Calculations on one Ne atom on free-standing monolayer 1H-MoS2 with O in place of one S of the upper face with RPBE-D3(0) on r2SCAN+rVV10 geometries (remark: r2SCAN+rVV10 missed its lab check on the few such cases measured; bonds of the sheet break open; new bonds form within the sheet; assumes that the spin changes freely; partly strain, at r2SCAN+rVV10's lattice constant) yield a barrier to pass through the sheet from its physisorption well on the upper side of 8.77 eV.